DFT-r2SCAN predicts that Mg impurity in HfC (space group Fm-3m) (chemical potentials bounded by the elemental phases or spontaneous vacancy formation, competing compounds not considered) (remark: this method missed its lab check; this route is in doubt) has an equilibrium Ea for Hf-vacancy-assisted diffusion from the ground-state site, Hf-rich of 11.74 eV and a Q (V_Hf mechanism, equilibrium, C-rich, from the most stable site) of 10.30 eV. PBEsol on r2SCAN geometries predicts that dissolved Os in HfB2 (space group P6/mmm) (rich limits set by the pure elements or spontaneous vacancies, ignoring other compounds) (remark: the same calculation in r2SCAN missed its lab check; may not be converged with the cell's size; this route is in doubt) has an equilibrium Ea for Hf-vacancy-assisted diffusion from the ground-state site, Hf-rich of 10.07 eV and a Q (V_Hf mechanism, equilibrium, B-rich, from the most stable site) of 6.83 eV. optB86b-vdW on r2SCAN geometries predicts that Os impurity in HfN (space group Fm-3m) (chemical potentials bounded by the elemental phases or spontaneous vacancy formation, competing compounds not considered) (remark: the same calculation in r2SCAN missed its lab check) has an equilibrium Ea for Hf-vacancy-assisted diffusion from the ground-state site, Hf-rich of 4.67 eV, a Q (V_N mechanism, equilibrium, Hf-rich, from the most stable site) of 3.17 eV, a Q (V_Hf mechanism, equilibrium, N-rich, from the most stable site) of 2.60 eV and an equilibrium Ea for N-vacancy-assisted diffusion from the ground-state site, N-rich of 7.73 eV.